Calculated properties

According to r²SCAN on HSE06 geometries, F on O's site next to Ga on Hf's site in HfZrO4 (Pc) (polar orthorhombic phase, Hf and Zr in alternate (001) planes, charge +1, spin 1/2, on the O site with 2 Hf and 1 Zr at a mean 2.11 Å, about C1 symmetry, nucleus: Hf with 7 O at 2.01 to 2.40 Å, 2.4 Å from the atom with the most spin) (remark: a lower, rearranged state exists; the isotropic part lacks core polarization) has an isotropic ¹⁷⁷Hf hyperfine coupling a of -10.7 MHz and an axial ¹⁷⁷Hf hyperfine coupling b (A∥ = a + 2b) of -0.71 MHz.
According to HSE06 hybrid DFT, the yttrium-silicon pair (Y_Hf–Si_Hf) in monoclinic hafnium dioxide (charge 0, spin 1/2, about C1 symmetry, nucleus: Hf with 7 O at 2.05 to 2.23 Å, 2.16 Å from the atom with the most spin) (remark: a lower, rearranged state exists; the isotropic part lacks core polarization) has an isotropic ¹⁷⁷Hf hyperfine coupling a of -9.50 MHz and an axial ¹⁷⁷Hf hyperfine coupling b (A∥ = a + 2b) of -0.47 MHz.